Calculated properties

PdFr2H6 [Fm-3m] | PET-MAD-S 1.6 (machine-learned potential) | lowest optical phonon frequency at Γ (imaginary shown as negative) 48.40 1/cm
Sc2RhPd [P4/mmm] | hybrid DFT (HSE06) | lowest optical phonon frequency at Γ (imaginary shown as negative) 103.5 1/cm
MnCo [Pm-3m], +3.6% biaxial strain in the (110) plane | DFT (PBEsol) | lowest optical phonon frequency at Γ (imaginary shown as negative) 224.6 1/cm
BaSiS3 [C2/m] | SevenNet-0+D3(BJ) (machine-learned potential) | lowest optical phonon frequency at Γ (imaginary shown as negative) 49.80 1/cm
V3Se [Pm-3n], on the lattice of Nb3Se | PET-OMat-S (machine-learned potential) | lowest optical phonon frequency at Γ (imaginary shown as negative) -87.55 1/cm
RhMgKCl6 [P312] | BEEF-vdW | lowest optical phonon frequency at Γ (imaginary shown as negative) 70.84 1/cm
Au4Cr [I4/m] | DFT (PBEsol) (remark: not the ground state) | lowest optical phonon frequency at Γ (imaginary shown as negative) 73.34 1/cm
Mg4CsAs3 [P4/mmm] | PBEsol+D3(BJ) | lowest optical phonon frequency at Γ (imaginary shown as negative) 51.09 1/cm
Ni2LaGe [R-3m] | DFT (PBEsol) | lowest optical phonon frequency at Γ (imaginary shown as negative) 86.92 1/cm | basal-plane resistivity due to electron-phonon scattering at 300 K 16.01 μΩ·cm | c-axis ρ_e-ph at 300 K 56.21 μΩ·cm | electron-phonon interaction constant lambda 0.407 | electron mean free path at 300 K 5.690 nm
BiCaS2Br [C2/m], +1% biaxial strain parallel to (010) | DFT (r2SCAN) | lowest optical phonon frequency at Γ (imaginary shown as negative) 30.52 1/cm | average electronic part of the relative permittivity 5.522 | n_avg (long-wavelength limit, mean over directions) 2.350
AlAgC4P2N2 [Cmm2] | PET-OMAD-S (machine-learned potential) | lowest optical phonon frequency at Γ (imaginary shown as negative) 36.70 1/cm
ordered Mg0.25Hg0.75S0.5Te0.5 [Pm], -0.8% biaxial strain parallel to (001) | DFT (PBEsol) | lowest optical phonon frequency at Γ (imaginary shown as negative) 13.36 1/cm
Sb3AsNb4O16 [P1] | DFT (PBEsol) | lowest optical phonon frequency at Γ (imaginary shown as negative) 48.48 1/cm | average electronic part of the relative permittivity 6.063 | n_avg (long-wavelength limit, mean over directions) 2.462
inverse perovskite PbSr3O, -1% biaxial strain parallel to (110) | PET-OMAD-S (machine-learned potential) | lowest optical phonon frequency at Γ (imaginary shown as negative) 69.81 1/cm
Al4CuIr2Mo [P4mm] | PET-OMat-S (machine-learned potential) | lowest optical phonon frequency at Γ (imaginary shown as negative) 76.25 1/cm
InTiSi [Cmcm] | PET-OMAD-S (machine-learned potential) | lowest optical phonon frequency at Γ (imaginary shown as negative) 51.22 1/cm
Nb2TiSiC4 [P3m1], +1.6% uniaxial strain along [11-20] | SevenNet-l3i5 (machine-learned potential) | lowest optical phonon frequency at Γ (imaginary shown as negative) 85.63 1/cm
Sn4SSe2Te [P2/m], on the lattice of Pb4SSe2Te | PET-MAD-S 1.6 (machine-learned potential) | lowest optical phonon frequency at Γ (imaginary shown as negative) -117.8 1/cm
LiZn2InO4 [I-42m] | DFT (r2SCAN) | lowest optical phonon frequency at Γ (imaginary shown as negative) 124.0 1/cm | average electronic part of the relative permittivity 4.097 | n_avg (long-wavelength limit, mean over directions) 2.024
wurtzite MgSe, uniaxially strained by +2.25% along [1-100] | DFT (r2SCAN) | lowest optical phonon frequency at Γ (imaginary shown as negative) 60.63 1/cm
ordered LiSn0.5Ge0.5Se1.5S0.5 [Cm], +1.6% biaxial strain parallel to (100) | DFT (PBEsol) | lowest optical phonon frequency at Γ (imaginary shown as negative) 19.44 1/cm | average electronic part of the relative permittivity 9.482 | n_avg (long-wavelength limit, mean over directions) 3.079
Ag3Na2Br5 [C2/m] | MACE-MPA-0 (machine-learned potential) | lowest optical phonon frequency at Γ (imaginary shown as negative) 32.20 1/cm
Ga3La2Ca [P4/mmm] | HISS | lowest optical phonon frequency at Γ (imaginary shown as negative) 63.77 1/cm
AuPt2Hf [P4/mmm] | hybrid DFT (HSE06) | lowest optical phonon frequency at Γ (imaginary shown as negative) 77.98 1/cm